Computed values

| compound | space group | method | remark | result |
|---|---|---|---|---|
| Be2Mg2SSe3 | P3m1, #156 | LDA | doubtful: it includes the strain energy of another functional's geometry | E_f -1.02 eV atom⁻¹ |
| BaLaHf2O5 | P4/mmm | HSE06 | - | calculated band-gap energy 0.00 eV |